Simulation summary

Si(100)-(2×1) with H-Si-Si-H surface dimers (one H per dimer atom), reaction Si-H* + BuSH → Si-SBu* + H2 (BuSH = butanethiol), 1.18 nm² cell; ωB97M-V//r2SCAN+rVV10 (remark: not checked against measurements); reaction energy (from the separated reactants to the adsorbed products): -0.78 eV; reaction energy (from the separated reactants to the separated products): -0.75 eV
a single Co adatom on Ru(0001) with Al in a quarter of its top layer; DFT (PBEsol) (remark: the added element's arrangement is assumed); distance to the nearest Ru atom (at its lowest site): 2.32 Å; height above the clean surface's outermost atom (at its lowest site): 1.48 Å; Bader charge (at its lowest site): 0.09 e; magnitude of its Hirshfeld spin moment (at its lowest site): 1.70 μB
reaction Ti(CH3)2(Cp)* → Ti(CH3)(Cp)* + CH3* on Si-terminated C49-TiSi2(021) (axes a < c < b); RPBE//rev-vdW-DF2; activation barrier from the adsorbed reactant: 0.50 eV
O vacancy near the interfaces of HfO2 over SiO2 on Si(001), 2.2 Å into the amorphous SiO2 from interface 4, the lower (001) face of Si against SiO2, at a site bonded to 2 Si, Fermi level at the VBM of Si, against O2 molecules; r2SCAN meta-GGA (remark: one site in one model; not checked against measurements); formation energy (charge +1): 5.94 eV; formation energy (charge 0): 5.33 eV
adsorbed CH3 on the Si-terminated (011) facet of PtSi (axes chosen so that b < a < c); detailed balance with unit sticking on RPBE//rev-vdW-DF2 (remark: the same calculation in rev-vdW-DF2 missed its lab check on binding energies); log10 of the desorption rate constant in s⁻¹ (200 °C): -10.7; log10 of the desorption rate constant in s⁻¹ (300 °C): -6.0; log10 of the desorption rate constant in s⁻¹ (400 °C): -2.8
Ni2TaTe2 in Pnma, #62, r2SCAN structure, axes b < a < c; r2SCAN + Boltzmann transport with a constant relaxation time (remark: this method missed its lab check on Hall coefficients for a constant mean free path; without dispersion, so weakly bound layers or chains may lie too far apart; the mean Hall coefficient's sign depends on the scattering that is assumed; so anisotropic that a polycrystal's value can lie far from the mean; numerically unsure, as it hardly conducts in one direction); ordinary weak-field Hall coefficient at 295 K (negative if electron-like) (field along a): 1.91 ×10⁻¹⁰ m³/C; ordinary weak-field Hall coefficient at 295 K (negative if electron-like) (field along b): -4.78 ×10⁻¹⁰ m³/C; ordinary weak-field Hall coefficient at 295 K (negative if electron-like) (field along c): 6.95 ×10⁻¹⁰ m³/C; ordinary weak-field Hall coefficient at 295 K (negative if electron-like) (averaged over directions): 1.36 ×10⁻¹⁰ m³/C
dissociation of adsorbed CH3OH into adsorbed CH3 and OH on the Al-terminated RuAl(100) surface; harmonic transition-state theory on RPBE//rev-vdW-DF2 (remark: a structure isn't fully relaxed); log10 of the forward rate constant in s⁻¹ (200 °C): 6.7; log10 of the forward rate constant in s⁻¹ (300 °C): 8.1; log10 of the forward rate constant in s⁻¹ (400 °C): 9.1; log10 of the backward rate constant in s⁻¹ (300 °C, per site at unit coverages): -8.1; log10 of the reaction probability per collision from the gas (300 °C): -5.9
Zr-doped wurtzite GaN with Zr on 6.25% of cation sites and charge-compensating vacancies on 2.08% of cation sites, stress-free, one quasi-random Ga44Zr3N48 cell, uniform polarization reversal through the layered hexagonal structure; DFT-LDA (remark: not checked against measurements); switching barrier: 374.1 meV per formula unit; energy of the reversed state relative to the start, with the dopants left in place: 2.2 meV per formula unit; spontaneous polarization (half the charge switched along c): 130.2 μC/cm²